DFT results

GGA-PBEsol gives Ti6PdPt in Pm-3 (biaxial ε∥ = +0.75%, (110) plane) a lowest optical phonon at the zone centre (negative if imaginary) of 123.4 cm⁻¹. GGA-PBEsol predicts that SrCaN4 in C2 has a lowest optical phonon at the zone centre (negative if imaginary) of 142.8 cm⁻¹. r²SCAN gives Pd2Cd5Ag in Cmmm a lowest optical phonon at the zone centre (negative if imaginary) of 32.43 cm⁻¹. r²SCAN gives YMnSi in P4/nmm a lowest optical phonon at the zone centre (negative if imaginary) of 136.6 cm⁻¹.